Calculated properties

1. trigonal CsBiHgCl6 in P312, #149: DFT-HSE06 theoretical Eg^dir 4.33 eV, theoretical band gap including spin-orbit coupling 3.87 eV, theoretical smallest same-k valence-to-conduction gap with SOC 3.87 eV
2. C9H3Co2FO6 in C2/c: r2SCAN+rVV10 shear elastic modulus 18.7 GPa, Young's modulus E 49.9 GPa, Poisson ratio 0.34, density ρ 2.54 g/cm^3, bulk modulus under hydrostatic loading 34.6 GPa, elastic anisotropy index Aᵁ 28
3. monoclinic Na3Pu2Cl8 in C2/m, #12: r2SCAN+rVV10 on-site magnetic moment m_Pu 5.08 Bohr magnetons
4. Sr2Ni3AgAs4 in P-4m2: DFT-r2SCAN cell volume per atom 18.3 Å³ per atom